DFT results

Formula & Symmetry & Case & Functional & Remark & Nuclear quadrupole coupling constant (NQCC) of gallium-69 [MHz] & Site spin magnetisation (Voronoi-cell integration) [electrons] \\
\hline
GaN & - & complex of Al on the Ga site and the N self-interstitial, charge +2, spin 1/2, about C1 symmetry, nucleus: Ga with 4 N at 1.89 to 2.06 Å, 2.84 Å from the atom with the most spin & r²SCAN on HSE06 geometries & - & 63.9 & 0.041 \\
beta-Ga2O3 & C2/m & Al on Ga's site next to interstitial O, charge +1, spin 1/2, on the Ga site with 6 O at a mean 2.00 Å, about C1 symmetry, nucleus: Ga with 6 O at 1.91 to 2.09 Å, 2.91 Å from the atom with the most spin & PBEsol on HSE06 geometries & - & -12.7 & -0.002 \\
InGaZnO4 & P2/m & Sb on Ga's site, Ga and Zn ordered in rows, charge +1, spin 1/2, about Cs symmetry, nucleus: Ga with 4 O at 1.87 to 1.91 Å, 3.28 Å from the atom with the most spin & DD-PBE0 on HSE06 geometries & this charge is never the stable one & -11.5 & 0.004 \\